{"compound": "V5O12", "space_group": "P1", "system": "Ti substituting for V (site 5 of 5), 20% Ti", "method": "PBEsol", "total magnetization of the cell [Bohr magnetons]": 0.000, "maximum local spin moment [Bohr magnetons]": 0.000}
{"compound": "WSi₅C₅N", "space_group": "P1, #1", "system": "dopants far apart", "method": "HISS", "density of states N(E) averaged over approximately EF ± 0.4 eV [states/eV per atom]": 0.220}
{"compound": "Nb₄Hf₃C₂N₅", "space_group": "Cm, #8", "system": "neutral N monovacancy (site 3 of 5), relative to the pure elements, supercell of 42 atoms", "method": "rev-vdW-DF2", "remark": "doubtful: it includes the strain energy of another functional's geometry", "energy of formation [eV]": 3.30}
{"compound": "elemental iron (Fe)", "space_group": "P6/mmm, #191", "system": "(112̄0) surface, 3.8 Å thick", "method": "PBEsol", "density of states N(E) averaged over approximately EF ± 0.2 eV [states/eV per atom]": 1.395, "DOS spin polarization near EF [%]": -40.06, "maximum local spin moment [Bohr magnetons]": 2.637}
{"compound": "La2PtPd3Al4", "space_group": "P-4m2", "system": "Ni substituting for Al (site 2 of 3), 1 in 16", "method": "HSE06", "density of states N(E) averaged over approximately EF ± 0.4 eV [states/eV per atom]": 0.584}
{"compound": "Sc3Sb2Te", "space_group": "C2/m", "system": "As substituting for Sb, 1 in 10", "method": "r²SCAN", "lattice parameter a [Å]": 7.168, "b lattice parameter [Å]": 12.44, "length of lattice vector c [Å]": 4.142, "⟨dNN⟩ (dopant site, 6-fold coordination) [Å]": 2.764, "change in average atomic volume [%]": -1.325}
{"compound": "Zn₃Cu₂Ni", "space_group": "P3̄m1, #164", "system": "neutral antisite Ni on the Zn sublattice (next to 5 Cu and 3 Ni), relative to the pure elements, supercell of 36 atoms", "method": "SevenNet-0 (machine-learned potential)", "energy of formation [eV]": 0.30}
{"compound": "CoMoP", "space_group": "Pnma, #62", "system": "neutral Co monovacancy, 24-atom simulation cell", "method": "r2SCAN+rVV10", "density of states N(E) averaged over approximately EF ± 0.4 eV [states/eV per atom]": 0.696}
{"compound": "InMo₄GeC₂", "space_group": "P6̄m2, #187", "method": "HSE06", "density of states N(E) averaged over approximately EF ± 0.2 eV [states/eV per atom]": 0.436}
{"compound": "HBiSe₂O₆", "space_group": "Cmc2₁, #36", "system": "neutral O monovacancy (site 3 of 4), relative to the pure elements, supercell of 60 atoms", "method": "optB86b-vdW", "remark": "doubtful: it includes the strain energy of another functional's geometry", "energy of formation [eV]": 2.45}
{"compound": "ThSi2", "space_group": "P6/mmm", "system": "(10-11) surface, 10.7 Å film", "method": "r²SCAN", "work function φ [eV]": 3.79}
{"compound": "BiMgO₃(112̄0) slab", "space_group": "R3̄, #148", "system": "8.4 Å thick", "method": "r2SCAN+D3(BJ)-ATM", "E_surf [J/m²]": 1.03}
{"compound": "SnTiZrS₆", "system": "Sb replacing S (site 1 of 2) in a sheet, substitution level 1/24", "method": "r²SCAN", "remark": "doubtful", "work function φ [eV]": 5.69}
{"compound": "SnPb₄S₃Se₂", "space_group": "Cm, #8", "system": "P replacing Se (next to 6 Pb), substitution level 1/6", "method": "LDA", "substitution energy [eV]": 1.43}
{"compound": "RhIr₂Fe(110) slab", "space_group": "Pmm2, #25", "system": "8.7 Å thick", "method": "PBEsol", "remark": "not the ground state", "E_surf [J/m²]": 2.51}
{"compound": "CuScOS", "space_group": "R3̄m, #166", "system": "Se replacing O, substitution level 1/8", "method": "r²SCAN", "substitution energy [eV]": 5.19}
{"compound": "Fe3Ni", "space_group": "R-3m", "system": "(0001) surface, 4.0 Å film", "method": "HISS", "density of states N(E) averaged over approximately EF ± 0.2 eV [states/eV per atom]": 0.232, "DOS spin polarization near EF [%]": -14.47, "maximum local spin moment [Bohr magnetons]": 3.306}
{"compound": "AlMg₂Ca₃", "space_group": "P2/m, #10", "method": "r²SCAN", "lattice parameter a [Å]": 5.415, "b lattice parameter [Å]": 7.933, "length of lattice vector c [Å]": 8.582}
{"compound": "WPtAu", "space_group": "P4/nmm", "system": "(100) surface, 9.7 Å film", "method": "HSE06", "remark": "doubtful: it includes the strain energy of another functional's geometry", "E_surf [J/m²]": 2.25}
{"compound": "Bi₂Sb₄Se₃Te₆", "space_group": "P3m1, #156", "system": "neutral Bi monovacancy (next to 3 Se and 3 Te), relative to the pure elements, supercell of 45 atoms", "method": "r2SCAN+D3(BJ)", "energy of formation [eV]": 2.25}
{"compound": "Cd₄Ca₃", "space_group": "Immm, #71", "method": "PBEsol", "V/N [A^3/atom]": 26.9}
{"compound": "GaRhSr(101) slab", "space_group": "P4/nmm, #129", "system": "11.2 Å thick", "method": "r2SCAN+SOC", "work function φ [eV]": 3.81}
{"compound": "ZnLiRuZr₃", "space_group": "I4/mmm, #139", "method": "mBEEF", "density of states N(E) averaged over approximately EF ± 0.4 eV [states/eV per atom]": 0.702, "mixing energy relative to Zr₃RuZn₂ and Zr₃RuLi₂ in the P4/mmm structure [meV atom⁻¹]": -37.62}
{"compound": "alpha-dimagnesium tricarbide(100) slab", "system": "13.2 Å thick", "method": "HSE06", "calculated min. direct gap [eV]": 2.083}
{"compound": "bcc gold", "system": "Sc on a lattice site, substitution level 1/32", "method": "r2SCAN+SOC", "density of states N(E) averaged over approximately EF ± 0.4 eV [states/eV per atom]": 0.274}
{"compound": "stannite-type SnCdCu₂Te₄", "system": "Tl replacing Cd, substitution level 1/5", "method": "PBEsol", "calculated E_LUMO − E_HOMO [eV]": 0.000}
{"compound": "In₂AgNi(100) slab", "space_group": "Imm2, #44", "system": "8.8 Å thick", "method": "r²SCAN", "calculated band-gap energy [eV]": 0.00}
{"compound": "Be₁₃AsTe₁₂", "space_group": "P1̄, #2", "system": "middle dopant–dopant configuration", "method": "LDA", "remark": "doubtful: it includes the strain energy of another functional's geometry", "pair association energy (negative favors association) [eV]": -0.004}
{"compound": "CuIr₃Hf₄", "space_group": "Pmm2, #25", "system": "neutral Ir monovacancy (site 1 of 3), relative to the pure elements, supercell of 32 atoms", "method": "r2SCAN+SOC", "remark": "doubtful: it includes the strain energy of another functional's geometry", "energy of formation [eV]": 2.83}
{"compound": "Pt₂WSi₃", "space_group": "Pmc2₁, #26", "method": "revTPSS", "calculated band-gap energy [eV]": 0.00}
{"compound": "Co₆MgAsP₃", "space_group": "P6̄m2, #187", "system": "Fe replacing Co (4-fold site), substitution level 1/18", "method": "r²SCAN", "remark": "doubtful: the cells may be in different spin or electronic states, so their differences needn't come from the stated change", "density of states N(E) averaged over approximately EF ± 0.4 eV [states/eV per atom]": 0.484, "total magnetization of the cell [Bohr magnetons]": 6.045}
{"compound": "Al₃CuNb₂", "space_group": "P6₃/mmc, #194", "system": "Pd replacing Cu, 25% Pd-doped", "method": "PBEsol", "density of states N(E) averaged over approximately EF ± 0.4 eV [states/eV per atom]": 0.385}